First-principles data

Formula	System	Theory	Remark	Result
BHN(C(CH3)(NCH3))(CH3)(ads) on Ru(10-11)	-	optB88-vdW//rev-vdW-DF2	the same calculation in rev-vdW-DF2 missed its lab check; some starts fell apart, so it may be short-lived	E_f (vs. BH3(g), NH3(g), CH4(g), H2(g)) -0.15 eV
Rh(acac)(CO) adsorbed on Rh(100)	acac: acetylacetonate	rev-vdW-DF2	this method missed its lab check	formation energy w.r.t. Rh(s) + CH4(g) + H2O(g) + H2(g) 4.93 eV
interstitial H near the Al2O3/InAs(001) interface, the InAs being In-terminated	2.0 Å into the InAs from interface 2, the lower cation-terminated (001) face of InAs against Al2O3, bonded to 1 As at charge +1, bonded to 1 In at charge -1, Fermi level at the VBM of InAs, against H2 molecules	r2SCAN	one site in one model; not checked against measurements	defect formation energy in charge state 0 1.05 eV; defect formation energy in charge state -1 1.52 eV
carbon interstitial (C_i) in the vicinity of the SiO2–4H-SiC(1-100) interface	1.1 Å into the amorphous SiO2 from interface 1, bonded to 1 C + 1 O at charge +2, bonded to 1 O at charge -2, Fermi level at the VBM of 4H-SiC, against graphite	HISS	one site in one model; includes a wider rearrangement of the stack; its rebonding leaves an atom further out short of a bond; not checked against measurements	defect formation energy in charge state +1 -0.65 eV; defect formation energy in charge state 0 1.29 eV; defect formation energy in charge state -1 4.35 eV; defect formation energy in charge state -2 8.24 eV
C/CoAl(110) (Al/Co termination, I precoverage 3.3 nm⁻²)	0.91 nm² of surface per periodic cell	rev-vdW-DF2	this method missed its lab check on clean surfaces	formation energy w.r.t. CH4(g) + H2(g) 1.55 eV; adsorption energy difference from the bare surface (positive if weaker) 0.08 eV
interstitial-type Si defect near the boundary of a SiO2 layer on Si3N4	1.8 Å into the amorphous SiO2 from interface 1, bonded to 1 N + 2 O + 1 Si at charge +2, bonded to 2 O + 2 Si at charge 0, Fermi level at the VBM of amorphous Si3N4, against Si	r2SCAN	one site in one model; includes a wider rearrangement of the stack; the defect moves or rebonds away from this site; not converged with the cell's size; not checked against measurements	defect formation energy in charge state +2 -0.09 eV
CH2N adsorbed on Si/Ti-terminated Ti5Si3(0001)	-	rev-vdW-DF2	this method missed its lab check; the program warned about an electronic state	E_f [CH4(g)/NH3(g)/H2(g) reference] -0.66 eV
Hf(MeCp)2(CH3) adsorbed on Si-terminated HfSi(210) (axes b < c < a)	-	r2SCAN+rVV10//rev-vdW-DF2	the same calculation in rev-vdW-DF2 missed its lab check	formation energy with Hf(s), CH4(g) and H2(g) as reference states 10.99 eV
oxygen interstitial (O_i) in a-In-Ga-Zn-O with In:Ga:Zn = 2:1:3	at a site where it rests at charge 0 as a peroxide ion, with O bonded to Zn at 2.01 Å, Ga at 2.13 Å, Zn at 2.39 Å, and O bonded to Zn at 1.98 Å, Zn at 2.09 Å, In at 2.50 Å, Fermi level at the conduction band minimum, against ½O2	HSE06	a learned potential made the glass; not checked against measurements, and a related check on crystals missed; a single hole may be bound too weakly; one site in one model	formation energy in charge state -1 0.52 eV
substitutional chlorine impurity (Cl_O) in amorphous In-Ga-Zn-O of composition In:Ga:Zn = 3:1:1	at an O site with original In–O bond lengths of 2.06, 2.06 and 2.17 Å, EF at the CBM, referenced to ½Cl2 and ½O2	DD-PBE0	a learned potential made the glass; not checked against measurements; one site in one model	formation energy in charge state +1 1.09 eV
N on O's site near the interface of amorphous SiO2 on amorphous InGaZnO4	3.0 Å into the amorphous InGaZnO4 from interface 1, at a site bonded to 1 Ga + 1 In + 2 Zn, Fermi level at the VBM of amorphous InGaZnO4, against N2 molecules and O2 molecules	HISS	one site in one model; includes a wider rearrangement of the stack; not converged with the cell's size; an unsure charge correction; not checked against measurements	defect formation energy in charge state +5 -9.60 eV; defect formation energy in charge state +4 -5.99 eV
TaI2 adsorbed on Al-terminated Al3Ta(110) precovered with 17.2 Al per nm²	1.4 nm² cell	r2SCAN+rVV10//rev-vdW-DF2	the same calculation in rev-vdW-DF2 missed its lab check on clean surfaces; the surface itself rearranges; an adsorbed state may be short-lived	formation energy with Ta(s), HI(g) and H2(g) as reference states -2.15 eV; adsorption energy difference from the bare surface (positive if weaker) 0.44 eV
SiCH3 adsorbed on the mixed cobalt/silicon-terminated (100) face of CoSi already covered with 6.8 nitrogen atoms per square nanometer	1.17 nm² of surface per periodic cell	optB88-vdW//rev-vdW-DF2	the same calculation in rev-vdW-DF2 missed its lab check on clean surfaces; the surface itself rearranges; the layer rearranges into a lower form than its reference; may include a further rebuilding of the surface	E_f [CH4(g)/SiH4(g)/H2(g) reference] -0.32 eV; adsorption energy difference from the bare surface (positive if weaker) -0.14 eV
Zn_Hf defect near the interface between amorphous HfO2 and the amorphous In3GaZn2O8 beneath it	d = 2.0 Å from interface 1 (a-HfO2 side), 8-coordinated by O, EF = EV of a-In3GaZn2O8, reservoirs hcp Zn and hcp Hf	HSE06	one site in one model; not converged with the cell's size; a hybrid's energy for a metal is a doubtful reference; not checked against measurements	defect formation energy in charge state +2 6.25 eV
interstitial H near the HfO2/InP(001) interface, the InP being In-terminated	0.5 Å into the amorphous HfO2 from interface 2, the lower cation-terminated (001) face of InP against HfO2, bonded to 1 H at charge +1, bonded to 1 Hf + 1 In at charge -1, Fermi level at the VBM of InP, against H2 molecules	r2SCAN	one site in one model; the defect moves or rebonds away from this site; a charge may be bound only by the small cell; not checked against measurements	defect formation energy in charge state 0 0.16 eV
Cl interstitial near the amorphous Al2O3/amorphous InGa3Zn2O8 interface	1.3 Å into the amorphous InGa3Zn2O8 from interface 2, bonded to 1 Ga + 1 In + 1 Zn at charge +1, bonded to 1 Ga + 1 Zn at charge -1, Fermi level at the VBM of amorphous InGa3Zn2O8, against Cl2 molecules	HSE06	one site in one model; includes a wider rearrangement of the stack; the defect moves or rebonds away from this site; not checked against measurements	defect formation energy in charge state 0 1.46 eV; defect formation energy in charge state -1 2.62 eV